Simulation summary

Na5Mn4O10 (space group P1); r²SCAN+U; average volume per atom: 10 Å^3/atom
Rb6AuO2I (space group Fm-3m); r2SCAN; average volume per atom: 34 Å^3/atom
KEuAu5Si3 (space group P4mm); r2SCAN; average volume per atom: 20 Å^3/atom
ScZr2Br2Cl5 (space group C2); r²SCAN+rVV10; average volume per atom: 25 Å^3/atom
YRhAs (space group P-62m); PBE; average volume per atom: 19 Å^3/atom
TiNbN3 (space group R-3); r2SCAN; average volume per atom: 11 Å^3/atom
CrAl2 (space group I4/mmm); r2SCAN; average volume per atom: 14 Å^3/atom
KTcO(PO4) (space group Pnma); r2SCAN; average volume per atom: 13 Å^3/atom
PbScO(BO3) (space group P21/m); r2SCAN; average volume per atom: 13 Å^3/atom
KCaI3 (space group Cmcm); vdW-DF-cx; average volume per atom: 39 Å^3/atom
Sr3Au2As2 (space group Immm), non-spin-polarized; PBE; average volume per atom: 28 Å^3/atom
NaCu4Se4 (space group P63/mmc); r2SCAN; average volume per atom: 19 Å^3/atom